Computed values

Crystal  Space group  Case  Theory  Remark  Result
monoclinic ZrO2  P21/c  Cl on O's site next to N on O's site, charge +1, spin 1/2, on the O site with 3 Zr at a mean 2.09 Å and the O site with 3 Zr at a mean 2.09 Å, about C1 symmetry, nucleus: O with 4 Zr at 2.19 to 2.31 Å, 2.89 Å from the atom with the most spin  HSE06  this charge is never the stable one  p contribution to the site's PAW-sphere spin magnetisation 0.013 electrons
first intermediate in the aqueous cleavage of the Si-N bond of Si(OSiH3)(NH2)2-NHSiH3 (a cluster model of silicon oxynitride) by HF with H3PO4  -  3 further explicit waters, etchant at 1 mol/L, its parts already together, associative path; at this point: adduct  B3LYP-D4/C-PCM  -  distance between the central Si and the leaving N 1.754 angstrom; Si–F distance to the incoming group 1.719 angstrom; angle θ between the newly formed bond and the bond to the leaving group (LG) 90 degrees
RuTi  Pm-3m  Sb diffusion by exchange with a vacancy, on the Ti sublattice, in a pair with one Ti vacancy  r2SCAN  this method missed its lab check  Q at fixed vacancy concentration 2.46 eV
the gas-phase protolysis SiCl(CH3)3 + HBr → SiBr(CH3)3 + HCl  -  -  ωB97M-V//ωB97X-D3(BJ)  -  κ_Eck at 100 °C for the highest-lying TS 1.1; κ_Eck at 200 °C for the highest-lying TS 1; κ_Eck at 300 °C for the highest-lying TS 1; κ_Eck at 400 °C for the highest-lying TS 1
hydroxylated monoclinic HfO2(-111), with 2.3 terminal OH and 2.3 bridging OH per nm²  -  reaction O-H* + O-SiH(NMe2)2* → (O)2SiH(NMe2)* + HNMe2 (later ligand exchange; following O-H* + SiH(NMe2)3 → O-SiH(NMe2)2* + HNMe2; the grafted Si is bonded to one O of the surface), 1.31 nm² cell  transition-state theory on RPBE//r2SCAN+rVV10  r2SCAN+rVV10 missed its lab check on barriers; a higher saddle may lie on the way; other bonds change too  log₁₀(k/s⁻¹) for barrier crossing at 100 °C -0.4; log₁₀(k/s⁻¹) for barrier crossing at 200 °C 2.6; log₁₀(k/s⁻¹) for barrier crossing at 300 °C 4.5; log₁₀(k/s⁻¹) for barrier crossing at 400 °C 5.9
ordered Ga0.25Al0.75P  P-43m  F_{P} defect, ordered alloy  DD-RSH-CAM  a further charge may be stable  highest stable defect charge state 2 e
single Pt adatom on Cu_1ML/Pt(111) (pseudomorphic)  -  -  r2SCAN+rVV10  not checked against measurements; the program warned about an electronic state; the added element's arrangement is assumed  minimum activation energy for surface diffusion by hopping 0.134 eV; exchange diffusion barrier with a surface atom 0.259 eV
InGaZnO4  P2/m  W on In's site next to interstitial F, Ga and Zn ordered in rows, charge +1, spin 1/2, on the In site with 6 O at a mean 2.19 Å, about Cs symmetry, nucleus: O with 1 Zn at 2.05 Å, 1 W at 2.08 Å and 2 In at 2.13 to 2.19 Å, 2.08 Å from the atom with the most spin, mean of 2 alike  HSE06  sensitive to the k-mesh  isotropic hyperfine interaction with the oxygen-17 nucleus -1.34 MHz; anisotropic part b of the ¹⁷O hyperfine interaction (A∥ = a_iso + 2b) -3.99 MHz; e²qQ/h for ¹⁷O -0.82 MHz; η 0.67; N↑ − N↓ in the atom's Voronoi cell 0.039 electrons; p contribution to the site's PAW-sphere spin magnetisation 0.006 electrons
gaseous Sn(dmae)2  -  name: bis(2-dimethylaminoethoxo)tin  binary-encounter-Bethe (BEB) theory on Hartree-Fock orbitals with an ωB97M-V threshold  this method missed its lab check  maximum total ionisation cross section by electron impact 31.8 Å²
a-GeSe  -  reaction Ge-Se + NH3 → Ge-NH2 + H-Se of one molecule with one Ge-Se bond, TS for attack on Ge with 2 Se ligands, at one bond of length 2.5 Å selected for a low transition state, leaving Se attached to 2 Ge at 93° relative to the bond  r2SCAN+rVV10  a learned potential made the glass; the attacked bond doesn't fully break  atoms-in-molecules (AIM) charge on the Ge undergoing attack 0.88 e; Bader charge on the leaving Se atom -0.36 e; partial charge (Bader) on the molecule's N -1.36 e; partial charge (Bader) on the transferred H 0.13 e
Pd at the Mo(110)/α-Al2O3(0001) coincidence interface with Al-terminated α-Al2O3  -  most stable site, solute coverage 1 atom per 0.77 nm², 11:4 coincidence cell, 7.1° rotation, Al2O3 strained 2.4% and -3.9%  r2SCAN  an idealized interface, with no sites tried inside the Al2O3  nearest Al neighbour distance from the Pd solute 2.75 angstrom; nearest Mo neighbour distance from the Pd solute 2.75 angstrom; nearest O neighbour distance from the Pd solute 3.34 angstrom; Bader charge of the Pd solute -1.11 e; Voronoi polyhedral volume of the Pd solute atom 17.9 Å3
amorphous In-Ga-Zn oxide (In:Ga:Zn = 3:2:1)  -  Zn atom (bonded to 3 O and 1 H; to 4 O without the defect; 1.66 Å from the defect) at an O vacancy holding one H (charge -1; as H on metal; the missing O was bonded to 1 In, 1 Ga and 2 Zn; nearest metals Ga at 1.8 Å, Zn at 1.8 Å, In at 2.4 Å, Zn at 2.4 Å and Ga at 2.6 Å)  HSE06 on r2SCAN geometries  such values missed their lab check; a learned potential made the glass; it may ionize in a larger cell; metals trap two of the electrons, and in HSE06 such forms are almost never as stable as charge +1; the sign means little, as η is near 1  ⁶⁷Zn C_Q 16.8 MHz
a-In–Ga–Zn–O with cation ratio In:Ga:Zn = 2:3:1  -  O atom (bonded to 2 Ga and 1 Zn; 2.87 Å from the defect) at an O vacancy (charge 0; the missing O was bonded to 1 In and 2 Ga; nearest metals Ga at 1.5 Å, In at 1.9 Å, Ga at 2.4 Å, Ga at 3.3 Å and Ga at 3.7 Å)  HSE06 on r2SCAN geometries  such values missed their lab check; a learned potential made the glass  ¹⁷O quadrupolar coupling constant C_Q 5.48 MHz
aqueous-phase [Ti(H2PO4)(OH)(H2O)4]+  -  octahedral, doublet, ligand bound by 1 phosphoryl O, protonated at phosphoryl O ×2; ligand, in any protonation state: phosphate  B3LYP-D4/C-PCM with no outer waters  -  maximum harmonic frequency ω_max 3823 cm⁻¹
the gas-phase protolysis GeH(NH2)3 + NH3 → Ge(NH2)4 + H2  -  -  ωB97X-D3(BJ)  -  length of the reacting Ge–H bond in the first reactant 1.54 angstrom; first-reactant Mayer bond order for the Ge–H bond that undergoes reaction 0.93; q_Hirshfeld(Ge) in the first reactant 0.47 e; H–N bond length (reacting bond, second reactant) 1.01 angstrom; Mayer bond order in reactant 2 of the H–N bond involved in the reaction 1.00
initially bare 4H-SiC(11-20), after adsorbing 7.5 HBr per nm²  -  1.07 nm² cell  r2SCAN+rVV10  from a provisional projection  initial-state average ICOHP of the back bonds to Si left unbroken, for surface C that gains 1 added H neighbors -8.61 eV; final-state average ICOHP of the unbroken back bonds to Si of surface C atoms having 1 added H neighbors -7.40 eV
GaAs(100)-(2×2), ending in As-S pairs  -  recoil ejection of Ga from the surface, kick along the outward normal to Ga, 3 Ga-As and 1 Ga-S bonds to the surface, 1.50 Å below the highest atom, 1.28 nm² cell at 0 K, one trajectory at 9.38 eV recoil  r2SCAN molecular dynamics  -  elevation of Ga relative to its starting height at an elapsed time of 224.17 fs 6.54 angstrom
Si2N2O  Cmc21  Fe on Si's site, net spin 4 μB at charge 0 and 5 μB at charge -1  HSE06  such energies were too low in their lab check  vertical emission energy for radiative electron capture at charge state 0 4.65 eV; vertical defect-to-conduction-band transition energy, initial charge -1 6.20 eV; vertical optical emission energy, defect to valence band, charge -1 before capture 0.39 eV; vertical optical ionization energy, hole to the valence band, initial charge state 0 1.94 eV
F-43m InSb containing 9.0×10²⁰ cm⁻³ of S_Sb defects (6.25% of Sb sites)  -  periodically arranged neutral dopants, cell fixed to the undoped r2SCAN+rVV10 one  r2SCAN  not checked against measurements; rough, as the carriers share unlike valleys  average relative lattice constant change expected on relaxing the supercell -0.252 %; relative change in lattice parameter per unit dopant concentration -2.79 Å3; theoretical energy gap change attributable purely to doping-induced lattice strain 0.046 eV
aqueous cleavage of the Sn-O bond of Sn(OH)3-OSn(OH)2CH3 (a cluster model of a tin-oxo resist) by HF with H3O⁺  -  reactants plus 3 explicit H2O, preformed etchant complex conc. 1 M, incoming group attaches to the metal first  PBE0-D3(BJ)/SMD//B3LYP-D4  this method missed its lab check; includes the metal's uptake of water; the metal may hold too few waters; forms with a further bridge, which can be much lower, were left out  free energy of TS1 (Sn–F formation with H transfer) relative to the isolated reactants at 25 °C -35.4 kJ mol⁻¹; ΔG of the intermediate vs. separated reactants (bond intact, new ligand other than H2O on the metal, 25 °C) -100.7 kJ mol⁻¹; Gibbs free energy of TS2 (Sn–O bond cleavage) relative to the separated reactants at 25 °C -63.8 kJ mol⁻¹; free energy of the product complex with respect to the isolated reactants at 25 °C -80.1 kJ mol⁻¹
interstitial H near the interface of HfO2/SiO2 on Si(001)  -  0.5 Å into amorphous SiO2 from interface 4 (lower Si(001)/SiO2 interface), bonded to 1 O at charge +1 and to 1 Si at charge -1  TASK  one site in one model; its depth differs with its charge; the same calculation in HSE06 missed its lab check  +1/-1 trap level above the silicon valence band edge 0.13 eV
gaseous TaF2(OH)  -  name: difluoro(hydroxo)tantalum  G0W0@ωB97X-D3(BJ)//ωB97X-D3(BJ)  not checked against measurements  vertical ionization energy from occupied level 7 (counted from the HOMO, degenerate levels as one) 31.7 eV; vertical ionization energy from occupied level 8 (counted from the HOMO, degenerate levels as one) 36.2 eV
Mo-N cleavage by aqueous HF2⁻ etchant on surface-oxidized Mo nitride (surface cluster model MoO2(OH)-NHMoO2OH)  -  1 M etchant, 3 more waters treated explicitly, bond from the metal to the incoming group forms first  ωB97M-V/SMD//B3LYP-D4  this method missed its lab check; includes the metal's uptake of water; the metal may hold too few waters; forms with a further bridge, which can be much lower, were left out  relative electronic energy of the pre-reactive complex (separated reactants set to zero) -111.5 kJ mol⁻¹; electronic energy of the first transition state (Mo-F bond formation) relative to the separated reactants -98.0 kJ mol⁻¹; electronic energy, with respect to the isolated reactants, of the intermediate with the bond unbroken and a new group other than H2O bound to the metal centre -126.6 kJ mol⁻¹; relative electronic energy of TS2 (Mo-N scission, separated reactants as zero) -95.1 kJ mol⁻¹; electronic energy of the post-reactive complex measured from the reactants at infinite separation -205.4 kJ mol⁻¹
W  Im-3m  ordered Sb-for-W substitution (1 per 16 W sites), charge-neutral W15Sb cell with Pm-3m symmetry, uniaxial tensile loading along [100], all other stress components relaxed to zero  RPBE  -  true axial stress σt under 15% tensile strain 20.8 GPa; true axial stress σt under 16.2% tensile strain 20.6 GPa; true axial stress σt under 17.5% tensile strain 19.6 GPa